DFT results

Compound	Space group	Functional	Remark	Magnetic moment [μB per atom]
HfSn2S4	Pnma	r2SCANh	-	0.0
AlSiSe	R-3m, #166	r2SCAN+rVV10	-	0.0
SrMoO4	P21/c	r2SCAN+U	-	0.0
scheelite-type sodium perrhenate	-	r2SCAN+rVV10	-	0.0
SrHfV2O8	P-1, #2	r2SCAN	-	0.0
LuBiSe2	R-3m, #166	r2SCAN+rVV10	-	0.0
Rh3AlBi2	P-62m, #189	rev-vdW-DF2	-	0.0
Tm2BeB3C2	Pmc21	r2SCAN	4f moments left out	0.0
Zr2TiCu3	P6_3/mmc, #194	r2SCAN	-	0.0
sodium phosphide (Na3P)	P2_13, #198	r2SCAN	-	0.0
Ti2IrCuGe2	I-42d, #122	HSE06	-	0.0
BaLa2ZnO5	I4/mcm, #140	r2SCAN	-	0.0
Sr3Nb4O8Te	C2/m, #12	PBEsol	-	0.0
Ba2BiAlTe3Se2	P2_1/c, #14	r2SCAN	-	0.0
CsGaTe2	P4_12_12, #92	r2SCAN+rVV10	-	0.0
Hf4TaN5	I4/m	r2SCAN	-	0.0